Computed values

| Crystal | Symmetry | System | Theory | Volume [Å³ per atom] |
|---|---|---|---|---|
| AlHf₂C | R3m, #160 | - | OFR2 | 16 |
| PtRuMoTa | Pmmm, #47 | - | r2SCAN meta-GGA | 15 |
| Ti3SSe5 | P3m1 | at 2 GPa | rVV10 | 21 |
| AlW₃ | Pm3̄n, #223 | - | TM | 15 |